Within r²SCAN+U+rVV10, VMoF₈ (P2₁) is found to have a volume of 13.8 Å³ per atom. Within r²SCAN+rVV10, TaC₂O₆ (Pbam) is found to have a volume of 16.2 Å³ per atom.